Compound & Case & Method & Remark & Result \\
\hline
low-cristobalite SiO₂(101) with 4.9 single silanol groups per square nanometre & reaction O-CrO2Cl* + H2O → O-CrO2(OH)* + HCl (co-reactant's ligand exchange; following O-H* + CrO2Cl2 → O-CrO2Cl* + HCl; the grafted Cr is bonded to one O of the surface), 1.63 nm² surface cell & HSE06-D3(BJ)//r²SCAN+rVV10 & not checked against measurements & pre-reaction adsorption energy, negative when bound -0.66 eV; reaction energy with both reactants and products at infinite separation 0.26 eV; energy of the separated products relative to the separated reactants, at the best site found 0.12 eV; pre-desorption reaction energy, from separated reactants to adsorbed products -0.11 eV; product desorption energy 0.37 eV \\
Si(111), with one H on each top Si atom & etch step (*Si)3SiCl + HF(g) → (*Si)2SiClF + *SiH (HF breaking the Si-Si back bond), 1.15 nm² cell & RPBE//r²SCAN+rVV10 & not checked against measurements & initial-state adsorption energy E_ad (negative for binding) -0.06 eV \\